DFT results

Compound  Space group  Functional  4d-projected local density of states at the Fermi level per eV per zirconium atom  3d-projected local density of states at the Fermi level per eV per cobalt atom  4s-projected local density of states at the Fermi level per eV per germanium atom  4p-projected local density of states at the Fermi level per eV per germanium atom
monoclinic Co$_3$ZrGe$_2$  C2/m  DFT (r2SCAN)  0.50  0.64  0.018  0.18